compound	symmetry	case	theory	remark	result
InGa<sub>2</sub>As<sub>3</sub>	Imm2	+1% biaxial strain in the (010) plane	PBE	-	total energy per atom referenced to zero strain 1.730 meV atom⁻¹; mean biaxial stress (tension positive) 1.142 GPa
GeBiSbTe4	-	freestanding sheet, +1% in-plane uniaxial strain perpendicular to the shortest lattice vector	PET-MAD-S 1.6 (machine-learned potential)	-	total energy per atom referenced to zero strain 0.480 meV atom⁻¹; uniaxial stress (tension positive) 0.681 N/m
magnesium monoxide	Fm-3m	+0.8% biaxial strain in the (111) plane	rigid-ion Morse (force field)	-	total energy per atom referenced to zero strain 1.284 meV atom⁻¹; mean biaxial stress (tension positive) 2.663 GPa
wurtzite carborundum	-	+1% biaxial strain in the (0001) plane	PBEsol	-	total energy per atom referenced to zero strain 3.753 meV atom⁻¹; mean biaxial stress (tension positive) 5.774 GPa
MgZn<sub>4</sub>S<sub>5</sub>	R3m	-1.5% biaxial strain in the (0001) plane	PET-OMAD-S (machine-learned potential)	-	total energy per atom referenced to zero strain 3.935 meV atom⁻¹; mean biaxial stress (tension positive) -2.173 GPa
In<sub>2</sub>GaAlO<sub>6</sub>	Cm	-2.4% uniaxial strain along [100]	PBE	-	total energy per atom referenced to zero strain 2.204 meV atom⁻¹; σ<sub>uniaxial</sub> (tensile > 0) -2.281 GPa
4H-Ge	P63/mmc	+0.75% biaxial strain in the (10-10) plane	MACE-MPA-0 (machine-learned potential)	-	total energy per atom referenced to zero strain 1.292 meV atom⁻¹; mean biaxial stress (tension positive) 1.159 GPa
InGaN<sub>2</sub>	P3m1	+1.5% biaxial strain in the (0001) plane	PET-OMAD-S (machine-learned potential)	-	total energy per atom referenced to zero strain 5.291 meV atom⁻¹; mean biaxial stress (tension positive) 4.082 GPa
rock-salt LuS	Fm-3m	-1% biaxial strain in the (110) plane	PBE+D3(BJ)	-	total energy per atom referenced to zero strain 2.095 meV atom⁻¹; mean biaxial stress (tension positive) -1.942 GPa
HfSnSSe<sub>3</sub>	P3m1	+1.5% biaxial strain in the (0001) plane	PET-OMAD-S+D3(BJ) (machine-learned potential)	-	total energy per atom referenced to zero strain 3.960 meV atom⁻¹; mean biaxial stress (tension positive) 1.824 GPa
SnSi<sub>3</sub>C<sub>2</sub>Ge<sub>2</sub>	Cm	+1% biaxial strain in the (001) plane, other dimensions held	GFN1-xTB (tight binding)	-	total energy per atom referenced to zero strain 2.604 meV atom⁻¹; mean biaxial stress (tension positive) 2.422 GPa
cubic diamond (carbon)	-	-2% biaxial strain in the (001) plane	GFN1-xTB (tight binding)	-	total energy per atom referenced to zero strain 17.36 meV atom⁻¹; mean biaxial stress (tension positive) -25.70 GPa
moly disulfide	-	freestanding sheet, -1.2% biaxial strain in its plane	PET-OMat-S (machine-learned potential)	-	total energy per atom referenced to zero strain 4.117 meV atom⁻¹; average in-plane stress (tensile positive) -1.873 N/m
MgCdSn<sub>2</sub>O<sub>6</sub>	Pmn2<sub>1</sub>	+1.5% biaxial strain in the (001) plane	PBEsol	-	total energy per atom referenced to zero strain 4.397 meV atom⁻¹; mean biaxial stress (tension positive) 4.192 GPa
InGaAlP<sub>3</sub>	Cm	-3% uniaxial strain along [010]	GFN1-xTB (tight binding)	-	total energy per atom referenced to zero strain 6.315 meV atom⁻¹; σ<sub>uniaxial</sub> (tensile > 0) -2.969 GPa
Sn<sub>3</sub>S<sub>2</sub>Se	Immm	-2% biaxial strain in the (100) plane	PBEsol	-	total energy per atom referenced to zero strain 7.393 meV atom⁻¹; mean biaxial stress (tension positive) -2.340 GPa
WMoS<sub>2</sub>Se<sub>2</sub>	Pm	-1.5% biaxial strain in the (001) plane	MACE-MPA-0+D3(BJ) (machine-learned potential)	-	total energy per atom referenced to zero strain 7.140 meV atom⁻¹; mean biaxial stress (tension positive) -4.142 GPa
SnGeSi<sub>2</sub>O<sub>8</sub>	Imm2	-1% biaxial strain in the (010) plane	rigid-ion Morse (force field)	-	total energy per atom referenced to zero strain 3.916 meV atom⁻¹; mean biaxial stress (tension positive) -6.689 GPa
SnSi4C5	I-4m2	+5.4% shear strain between [100] and [001]	MACE-MPA-0 (machine-learned potential)	-	total energy per atom referenced to zero strain 16.75 meV atom⁻¹; stress in shear 8.611 GPa
MoSSe	P-6m2	-1.6% biaxial strain in the (0001) plane	GFN1-xTB (tight binding)	doubtful: it relaxed to a cell whose proportions differ from the given one's by over 8%	total energy per atom referenced to zero strain 5.275 meV atom⁻¹; mean biaxial stress (tension positive) -2.862 GPa
Co<sub>4</sub>NiSi<sub>10</sub>	R-3m	+3% shear strain between [1-100] and [0001]	GFN1-xTB (tight binding)	-	total energy per atom referenced to zero strain 1.338 meV atom⁻¹; stress in shear 1.056 GPa
Bi5SbSe6	P3m1	+6.75% shear strain between [1-100] and [0001]	PET-OMat-S+D3(BJ) (machine-learned potential)	-	total energy per atom referenced to zero strain 12.62 meV atom⁻¹; stress in shear 2.097 GPa
MgPbO2	P4/nmm	+1.6% uniaxial strain along [001], other dimensions held	PET-OMAD-S (machine-learned potential)	-	total energy per atom referenced to zero strain 0.369 meV atom⁻¹; σ<sub>uniaxial</sub> (tensile > 0) 0.351 GPa
SiGe	Pmma	+1.8% shear strain between [010] and [100]	GFN1-xTB (tight binding)	-	total energy per atom referenced to zero strain 0.722 meV atom⁻¹; stress in shear 0.558 GPa
GeSi<sub>3</sub>	P3m1	-1% biaxial strain in the (10-10) plane	SevenNet-0 (machine-learned potential)	-	total energy per atom referenced to zero strain 1.948 meV atom⁻¹; mean biaxial stress (tension positive) -1.498 GPa
TiMoS<sub>2</sub>Se<sub>2</sub>	P3m1	+1.5% uniaxial strain along [11-20], other dimensions held	PBE+D3(BJ)	-	total energy per atom referenced to zero strain 1.972 meV atom⁻¹; σ<sub>uniaxial</sub> (tensile > 0) 2.388 GPa
M'-type yttrium orthotantalate	-	+1.6% biaxial strain in the (001) plane, other dimensions held	MACE-MPA-0 (machine-learned potential)	-	total energy per atom referenced to zero strain 5.223 meV atom⁻¹; mean biaxial stress (tension positive) 3.920 GPa
InGa4AsSb4	R3m	+1% biaxial strain in the (11-20) plane, other dimensions held	PET-MAD-S 1.6 (machine-learned potential)	-	total energy per atom referenced to zero strain 2.073 meV atom⁻¹; mean biaxial stress (tension positive) 1.135 GPa
dicalcium nitride hydride	P-3m1	+4.5% shear strain between [11-20] and [1-100]	PBE	-	total energy per atom referenced to zero strain 4.555 meV atom⁻¹; stress in shear 1.957 GPa
HgZnSeTe	R3m	-1% uniaxial strain along [11-20]	Stillinger-Weber (force field)	-	total energy per atom referenced to zero strain 0.494 meV atom⁻¹; σ<sub>uniaxial</sub> (tensile > 0) -0.604 GPa
Ni<sub>2</sub>GeSi	P2<sub>1</sub>/m	-1.6% biaxial strain in the (100) plane	MACE-MPA-0 (machine-learned potential)	-	total energy per atom referenced to zero strain 3.414 meV atom⁻¹; mean biaxial stress (tension positive) -2.648 GPa
GaAlAsBi	Pmm2	+1% uniaxial strain along [001]	r²SCAN	-	total energy per atom referenced to zero strain 0.517 meV atom⁻¹; σ<sub>uniaxial</sub> (tensile > 0) 0.643 GPa